Computed values

According to PET-OMAD-S (machine-learned potential), ordered Si$_{0.5}$Ge$_{0.5}$ [No. 164] has a lowest zone-centre optic mode frequency (negative when imaginary) of 73.74 cm^-1.